Compound & Symmetry & Functional & Result \\
\hline
NiPtAl2 & P4/mmm & r2SCAN & nickel 3d density of states at the Fermi energy per eV per nickel atom 0.58; platinum 5d density of states at the Fermi energy per eV per platinum atom 0.29; aluminum 3p density of states at the Fermi energy per eV per aluminum atom 0.25 \\
orthorhombic SrAgAl$_{3}$ & Cmcm & r2SCAN & strontium 4d density of states at the Fermi energy per eV per strontium atom 0.40; silver 4d density of states at the Fermi energy per eV per silver atom 0.052; aluminum 3p density of states at the Fermi energy per eV per aluminum atom 0.33 \\
orthorhombic Y$_{4}$Ir$_{13}$Si$_{9}$ & Pmmn & r2SCAN & yttrium 4d density of states at the Fermi energy per eV per yttrium atom 0.51; iridium 5d density of states at the Fermi energy per eV per iridium atom 0.31; silicon 3p density of states at the Fermi energy per eV per silicon atom 0.22 \\
tetragonal Cu$_{2}$AuGaSe$_{4}$ & I$\bar{4}$2m & r2SCAN & copper 3d density of states at the Fermi energy per eV per copper atom 0.65; gold 5d density of states at the Fermi energy per eV per gold atom 0.65; gallium 4s density of states at the Fermi energy per eV per gallium atom 0.016; gallium 4p density of states at the Fermi energy per eV per gallium atom 0.073; selenium 4p density of states at the Fermi energy per eV per selenium atom 0.86 \\
SrCaRh2Ge2 & P4mm & r2SCAN & strontium 4d density of states at the Fermi energy per eV per strontium atom 0.73; calcium 3d density of states at the Fermi energy per eV per calcium atom 0.56; rhodium 4d density of states at the Fermi energy per eV per rhodium atom 0.43; germanium 4s density of states at the Fermi energy per eV per germanium atom 0.077; germanium 4p density of states at the Fermi energy per eV per germanium atom 0.43 \\
CmZr2F12 & C2/m & r2SCAN & N_6d(E$_{F}$) of curium in states/(eV·Cm atom) 0.012; N_5f(E$_{F}$) of curium in states/(eV·Cm atom) 2.60; zirconium 4d density of states at the Fermi energy per eV per zirconium atom 0.012; fluorine 2p density of states at the Fermi energy per eV per fluorine atom 0.21 \\
tetragonal Ti$_{5}$MoPt$_{4}$ & P4/mmm & r2SCAN & titanium 3d density of states at the Fermi energy per eV per titanium atom 1.31; molybdenum 4d density of states at the Fermi energy per eV per molybdenum atom 0.68; platinum 5d density of states at the Fermi energy per eV per platinum atom 0.32 \\
tetragonal Ir$_{2}$ZrIn & I4/mmm & r2SCAN & iridium 5d density of states at the Fermi energy per eV per iridium atom 0.20; zirconium 4d density of states at the Fermi energy per eV per zirconium atom 0.25; indium 5s density of states at the Fermi energy per eV per indium atom 0.023; indium 5p density of states at the Fermi energy per eV per indium atom 0.16 \\